First-principles data

Within BEEF-vdW, CaLa$_{2}$Ga$_{3}$ (P4/mmm) is found to have an elastic stiffness constant C$_{33}$ of 54.45 GPa, an elastic stiffness constant C$_{44}$ of 33.23 GPa, a ν$_{H}$ of 0.279, an aggregate compressional wave velocity V$_{P}$ of 3.681 km/s, a polycrystalline transverse sound velocity of 2.039 km/s and a θ$_{D}$ from the mean sound velocity of 226.5 K. IrNiPb$_{4}$ (P4/mmm) was studied in DFT (PBEsol), where its elastic stiffness constant C$_{33}$ equals 139.5 GPa, its elastic stiffness constant C$_{44}$ equals 15.86 GPa, its ν$_{H}$ equals 0.371, its aggregate compressional wave velocity V$_{P}$ equals 3.010 km/s, its polycrystalline transverse sound velocity equals 1.363 km/s and its θ$_{D}$ from the mean sound velocity equals 160.1 K. Within hybrid DFT (HSE06), KLu$_{2}$NbO$_{6}$ (R3) is found to have an elastic stiffness constant C$_{33}$ of 182.1 GPa, an elastic stiffness constant C$_{44}$ of 49.21 GPa, a ν$_{H}$ of 0.305, an aggregate compressional wave velocity V$_{P}$ of 5.422 km/s, a polycrystalline transverse sound velocity of 2.872 km/s and a θ$_{D}$ from the mean sound velocity of 395.3 K. Within hybrid DFT (HSE06), SrMgAgSn$_{2}$ (I$\bar{4}$m2) is found to have an elastic stiffness constant C$_{33}$ of 99.42 GPa, an elastic stiffness constant C$_{44}$ of 29.64 GPa, a ν$_{H}$ of 0.263, an aggregate compressional wave velocity V$_{P}$ of 3.822 km/s, a polycrystalline transverse sound velocity of 2.168 km/s and a θ$_{D}$ from the mean sound velocity of 240.2 K.